Calculations on NiPt4Cu3 (I4/mmm) with r2SCAN yield a calculated energy band gap of 0.00 eV. Calculations on Rb2MgU2S6 (C2/m) with r²SCAN+rVV10 yield a Mg–S nearest-neighbor distance of 2.65 Å, a U–S nearest-neighbor distance of 2.70 Å and a Rb–S nearest-neighbor distance of 3.31 Å. With r2SCAN, we obtain for ordered ZnGa0.25Al1.75 (P-3m1) an enthalpy of formation of 0.04 eV atom⁻¹. With HSE06, we obtain for La2GeBr2 (P-3m1) a calculated energy band gap of 0.68 eV.